{"compound": "magnesium zinc antimonide MgZn₂Sb₃", "space_group": "P2₁/c", "system": "temperature: 600, bands: hse06, carriers: holes, doping: 19", "method": "strained cells' stresses (r2SCAN)", "longitudinal modulus used as AMSET input [GPa]": 74}